Experiment gives unstrained HfO2 (phase not stated) a smallest direct gap of 5.9 eV. We ran HSE06@PBE on tetragonal HfO₂ (-2.4% (001) biaxial strain) and found that its theoretical lowest direct band-gap energy E_dir is 6.470 eV.
When W2SSe3 (P3m1) (-1.5% uniaxial strain along [1-100]) is calculated with GW (G0W0@PBE), the theoretical lowest direct band-gap energy E_dir is 1.857 eV.
When Sn3GeSe8 (P2/m) is calculated with r²SCAN+rVV10, the theoretical lowest direct band-gap energy E_dir is 0.561 eV.
When ScCu₂InO₄ (P2/m, no. 10) is calculated with PBE+U, the theoretical lowest direct band-gap energy E_dir is 1.639 eV.
We ran GW (G0W0@PBE) on SiGe (P6̄m2, no. 187) ((0001) biaxial strain, ε∥ = +1.6%, ε⊥ = 0) and found that its theoretical lowest direct band-gap energy E_dir is 0.825 eV.
When PbFCl-type SrFBr (uniaxially strained by -1% along [110]) is calculated with r²SCAN, the theoretical lowest direct band-gap energy E_dir is 5.862 eV.
We ran GW (G0W0@PBEsol) on MoSTe (Cm, no. 8) (uniaxially strained by +4.5% along [001]) and found that its theoretical lowest direct band-gap energy E_dir is 1.080 eV.
Experiment gives GaAs (sphalerite, F-43m) a band gap of 1.43 eV (at Γ). When wurtzite GaAs (P6₃mc, no. 186) is calculated with LDA, the theoretical lowest direct band-gap energy E_dir is 0.489 eV.
We ran WC on a nanosheet of HfSTe (biaxial in-plane strain ε = +2.25%) and found that its theoretical lowest direct band-gap energy E_dir is 0.853 eV.
When AlGaN2 (P3m1) is calculated with GW (G0W0@PBEsol), the theoretical lowest direct band-gap energy E_dir is 4.077 eV.
We ran PBE0@PBE on SnTeO₄ (Cmmm, no. 65) and found that its theoretical lowest direct band-gap energy E_dir is 3.395 eV.
When AlB₅As₆ (P6̄2m, no. 189) is calculated with rVV10, the theoretical lowest direct band-gap energy E_dir is 0.611 eV.
As measured, unstrained ZnSe (F-43m) has a band gap of 2.58 eV (298 K, direct). We ran GW (G0W0@PBEsol) on ZnSe ((001) biaxial strain, ε∥ = +3.6%, ε⊥ = 0) and found that its theoretical lowest direct band-gap energy E_dir is 1.863 eV.
When SnGeSiS6 (Cc) (-3% biaxial strain in the (001) plane) is calculated with HSE06@PBE, the theoretical lowest direct band-gap energy E_dir is 2.858 eV.
When a nanosheet of ZrS₂ is calculated with HSE06@PBE, the theoretical lowest direct band-gap energy E_dir is 2.893 eV.
We ran PBE on spinel ZnGa₂O₄ and found that its theoretical lowest direct band-gap energy E_dir is 2.766 eV.
When HfGeSiO6 (P2) is calculated with HSE06@PBE, the theoretical lowest direct band-gap energy E_dir is 6.248 eV.
We ran rSCAN on CdAl₄O₇ (C2/c, no. 15) (uniaxially strained by -1.2% along [100]) and found that its theoretical lowest direct band-gap energy E_dir is 3.777 eV.
When ZnGeO₃ (C2/m, no. 12) (cell parameters taken from ZnSnO₃) is calculated with PBEsol, the theoretical lowest direct band-gap energy E_dir is 0.239 eV.
We ran HSE06@PBE on Y₂GeSiO₇ (Cm, no. 8) (uniaxially strained by +1% along [001]) and found that its theoretical lowest direct band-gap energy E_dir is 6.349 eV.
When HgF2 (Fm-3m) (at 5 GPa) is calculated with GW (G0W0@PBE), the theoretical lowest direct band-gap energy E_dir is 2.651 eV.
When AlBN₂ (P6̄m2, no. 187) is calculated with r²SCAN, the theoretical lowest direct band-gap energy E_dir is 2.934 eV.
We ran PBEsol+D3 on GaAl₂N₂P (P2₁, no. 4) (uniaxially strained by +3% along [100]) and found that its theoretical lowest direct band-gap energy E_dir is 2.498 eV.
When ScSr2BiO6 (Imm2) is calculated with PBE, the theoretical lowest direct band-gap energy E_dir is 2.089 eV.